First-principles data

According to DFT (LDA), Hf4TiS10 [C2/m, monoclinic] (remark: doubtful: the gap is so narrow that the bands may be inverted) has a CBM effective mass of 0.69 m_e. At the DFT (LDA) level, Sn3PbSSe2Te [Pmmm] (remark: doubtful: the cell and its end members may not have kept one structure) shows an excess enthalpy over a mechanical mixture of Pmmm Pb4SSe2Te and Pmmm Sn4SSe2Te of -4.192 meV/atom. According to PET-OMat-S (machine-learned potential), Sc2Ni2In [P4/mbm] has an average volume per atom of 17.2 Å³/atom. According to DFT-r2SCAN, S(N) (site 3 of 3) in Ti3Nb2N5 [C2/m, monoclinic] (site fraction 1/15) has a DOS near EF (about ±0.4 eV) of 0.426 states/eV per atom. At the DFT-PBE level, neutral V(H) in β-AlH3 (Al-rich environment, 64 atoms per supercell) shows an E_form of 1.26 eV. According to revPBE+D3(BJ), the (110) surface of AuCuCd2Pb2 [F222] (7.1 Å film) has a work function Φ of 3.87 eV. According to DFT-PBEsol, the (100) surface of bct Sn [I4/mmm] (11.9 Å film) has a DOS near EF (about ±0.4 eV) of 0.623 states/eV per atom. According to DFT-r2SCAN, neutral S(P) in NbPS [Immm, orthorhombic] (30-site supercell) (remark: doubtful) has a DOS near EF (about ±0.4 eV) of 0.498 states/eV per atom. At the PBE+D3(BJ) level, neutral V(Sn) (site 1 of 2) in Sn3GeO8 [Cmmm, orthorhombic] (24-atom cell, μi = μi(pure element)) (remark: doubtful: it includes the strain energy of another functional's geometry) shows an E_form of 11.06 eV. At the DFT-HSE06 level, Sn4S7Se [Pm, monoclinic] shows a computed widest gap in the density of states around EF of 1.528 eV and a computed energy gap between occupied and unoccupied states of 1.528 eV. At the DFT (LDA) level, the (0001) face of dhcp Co [P63/mmc, hexagonal] (film thickness 13.9 Å) (remark: doubtful: it includes the strain energy of another functional's geometry) shows a surface energy γ of 2.68 J/m2. As measured, Co (Fm-3m) has a mean surface energy of 1.95 J/m² (solid at melting point). According to DFT-r2SCAN, Ba3HfNb2O9 [P4/mmm] has an a-axis length of 4.115 angstrom and a unit-cell edge length c of 12.40 angstrom. At the DFT-r2SCAN level, Fe(Mo) in NbMoSe2Te2 [P3m1, trigonal] (site fraction 1/4) shows a DOS near EF (about ±0.4 eV) of 0.444 states/eV per atom, an electron spin polarization in an energy window around EF of -28.42 %, a net spin magnetization integrated over the cell of 0.109 μ_B and a largest atomic spin magnetic moment of 2.665 μ_B. At the DFT-r2SCAN level, Si(Al) (next to 3 As and 1 Sb) in GaAl4As3Sb2 [Cm, monoclinic] (site fraction 1/12) shows a ΔE_sub of 2.07 eV. According to DFT-PBE, the (101) face of tetragonal TiH2 (film thickness 5.1 Å) has a separation of the film's two opposite outermost atomic planes of 4.259 angstrom and a shortest interatomic distance of 1.916 angstrom. At the MS2 level, Si3Ge3N8 [Pm] shows a computed widest gap in the density of states around EF of 3.486 eV and a computed energy gap between occupied and unoccupied states of 3.486 eV. According to MEAM (force field), FePd [P63/mmc, hexagonal] has an elastic constant C44 of 34.01 GPa, a Poisson's ratio (Voigt–Reuss–Hill average) of 0.372, a longitudinal wave speed cL in a polycrystal of 4.913 km/s, a shear sound speed (polycrystalline) of 2.216 km/s and a Debye temperature derived from elastic moduli of 311.2 K. According to DFT (LDA), the (100) face of In2AlP3 [I-4m2, tetragonal] (film thickness 6.1 Å) (remark: doubtful: it includes the strain energy of another functional's geometry) has a surface energy γ of 0.93 J/m2. According to MACE-MPA-0 (machine-learned potential), a neutral Te vacancy (6-fold site) in a sheet of GeBi2Se2Te2 (28-atom cell, from the pure elements) has an E_form of 1.42 eV. According to DFT (LDA), a (100) thin film of SnO2 (about 7 Å thick, with selenium in place of the outermost oxygen) has a DOS near EF (about ±0.2 eV) of 0.199 states/eV per atom. According to DFT-r2SCAN, WMoSi4 [C2/m, monoclinic] (remark: doubtful: it includes the strain energy of another functional's geometry) has a heat of formation of -0.39 eV atom⁻¹. At the PBE+D3(BJ) level, a sheet of ZrTe5 [Cmcm] (1 layer) (remark: doubtful) shows an energy of cleavage of 0.37 J/m2. According to rev-vdW-DF2, Sc4InAlGa2N8 [P2/m, monoclinic] (remark: doubtful: it includes the strain energy of another functional's geometry) has a heat of formation of -1.16 eV atom⁻¹. According to DFT-HSE06, Ge4S2TeSe [Pc, monoclinic] has a computed energy band gap of 1.04 eV.